DFT results

In2CrF6 in P-1 was studied in r2SCAN+U, where its specific heat cv at 298 K equals 0.498 J g⁻¹ K⁻¹.
Within r2SCAN+U, orthorhombic KVOF3 in Pnma is found to have a specific heat cv at 298 K of 0.756 J g⁻¹ K⁻¹.
Within r2SCAN+rVV10, KAgTe in P63/mmc is found to have a specific heat cv at 298 K of 0.267 J g⁻¹ K⁻¹.
monoclinic scandium vanadate in P2/c was studied in r²SCAN, where its specific heat cv at 298 K equals 0.680 J g⁻¹ K⁻¹.
alpha-cesium tetraiodocadmate in P21/m was studied in r2SCAN+rVV10, where its specific heat cv at 298 K equals 0.195 J g⁻¹ K⁻¹.
Within r²SCAN, SbO(PO4) in C2/c is found to have a specific heat cv at 298 K of 0.483 J g⁻¹ K⁻¹.
Within r²SCAN, trigonal ordered AgIn0.5Al0.5O2 in P-3m1 is found to have a specific heat cv at 298 K of 0.374 J g⁻¹ K⁻¹.
Within r²SCAN, cubic Zn4P6N12S in I-43m is found to have a specific heat cv at 298 K of 0.527 J g⁻¹ K⁻¹.
monoclinic SbBO3 in Cc was studied in r2SCAN+rVV10, where its specific heat cv at 298 K equals 0.455 J g⁻¹ K⁻¹.
Within r²SCAN, monoclinic BaMg3GeN4 in Cm is found to have a specific heat cv at 298 K of 0.505 J g⁻¹ K⁻¹.
Within r2SCAN+rVV10, orthorhombic Ba2GaSbS5 in Pnma is found to have a specific heat cv at 298 K of 0.333 J g⁻¹ K⁻¹.
Within r²SCAN, trigonal BaCu2GeS4 in P3121 is found to have a specific heat cv at 298 K of 0.394 J g⁻¹ K⁻¹.